First-principles data

formula, space group, functional, calculated band gap [eV]
SrNi₂(AsO₄)₂·2H₂O, C2/m, HSE06, 5.01
K₂AuPO₄, P2₁/m, HSE06, 3.22
KMgAsSe₃, P2₁/m, HSE06, 1.62
K₆PtF₁₂, R3̄, HSE06, 0.00